We ran r²SCAN on MgAlGaSe4 in P222, orthorhombic (1 + 1 superlattice) (remark: doubtful) and found that its hole eff. mass (directional harmonic avg.) is 1.264 m_0.
When Pd2AgSn in Fm-3m, cubic is calculated with r²SCAN, the average DOS within approximately ±0.4 eV of the Fermi level is 0.371 states/eV per atom.
When YTaIr2Sb2 in Pmn21, orthorhombic is calculated with PBEsol, the average electron effective mass is 0.69 m_0.
When BaSr2CaIr4 in Pm, monoclinic (2 + 2 superlattice) is calculated with r²SCAN, the mean Ba–neighbor distance (13 nearest neighbors) is 3.625 Å and the mean Ca–neighbor distance (13 nearest neighbors) is 3.527 Å.
When Ti2CoSb in P21/m, monoclinic is calculated with r²SCAN, the average DOS within approximately ±0.4 eV of the Fermi level is 0.713 states/eV per atom.
We ran PBEsol on TiNiIn in P63/mmc, hexagonal and found that its average DOS within approximately ±0.4 eV of the Fermi level is 0.766 states/eV per atom.
We ran WC on Pb3SnSe2S2 in Pmm2, orthorhombic (1 + 1 superlattice) (remark: doubtful) and found that its atomic volume is 27 Å^3/atom.
When Y2CuAgO4 in P-3m1 (2 + 2 superlattice) is calculated with MACE-MPA-0 (machine-learned potential), the atomic volume is 17 Å^3/atom.
When NiSi in Pmmn is calculated with r²SCAN, the computed E_g is 0.0 eV. In the lab, NiSi (Pnma) shows a band gap of 0 eV (metallic, no gap).
When In3Ga3As2Sb4 in C222, orthorhombic (1 + 1 superlattice) is calculated with PBEsol, the formation energy from the elements is 0.0 eV/atom.
When ZrHf2Se in Cmcm is calculated with r²SCAN, the average DOS within approximately ±0.4 eV of the Fermi level is 0.571 states/eV per atom.
We ran PBEsol+DMFT on HfMn4Zn in F-43m, cubic and found that its largest lasting magnetic moment of any d shell in the paramagnetic regime is 0.686 Bohr magnetons, its largest instantaneous d-shell magnetic moment is 2.135 Bohr magnetons and its quasiparticle mass enhancement is 1.811.
When zircon GdVO4 is calculated with PBEsol+U (remark: doubtful), the hole eff. mass (directional harmonic avg.) is 4.927 m_0.
We ran HSE06 on chalcopyrite CuAlS2 in I-42d, tetragonal and found that its optical transition energy (median) is 7.846 eV.
We ran EV93 on KNaNb2O6 in P4mm, tetragonal (2 + 2 superlattice) and found that its computed E_g is 1.8 eV.
When SnS2 in I-42d is calculated with PBEsol, the elastic stiffness constant C44 is 15.06 GPa, the ν (Hill average) is 0.254, the polycrystalline longitudinal sound velocity is 2.443 km/s, the transverse wave speed c_T in a polycrystalline solid is 1.402 km/s and the Debye temperature from elastic constants is 153.6 K.
We ran LDA on a sheet of Pb2Bi2S5 (two layers, turned 180°, S over S) and found that its E_vac − E_VBM is 6.4 eV.
When BaSrCaMg in P4mm (1 + 1 superlattice) is calculated with HSE06, the computed E_g is 0.0 eV.
When Cu6TiIn in P21/m, monoclinic (2 + 2 superlattice) is calculated with r²SCAN+SOC (remark: doubtful: it includes the strain energy of another functional's geometry), the formation energy from the elements is 0.0 eV/atom.
When MgIr2CoC in P4/mmm, tetragonal is calculated with BLYP, the average DOS within approximately ±0.4 eV of the Fermi level is 0.678 states/eV per atom and the spin polarization near E_F is -34.11 %.
We ran HSE06 on GdAsO4 in I41/amd and found that its computed E_g is 5.9 eV.
We ran rev-vdW-DF2 on HfInN2 in P4/mmm, tetragonal (1 + 1 superlattice) and found that its average DOS within approximately ±0.4 eV of the Fermi level is 0.276 states/eV per atom.
When marcasite-type RuN2 is calculated with LAK, the computed E_g is 0.0 eV.
When InGaBiAs in Pmm2 (3 + 3 superlattice) is calculated with PET-MAD-S 1.6 (machine-learned potential), the formation energy from the elements is -0.2 eV/atom.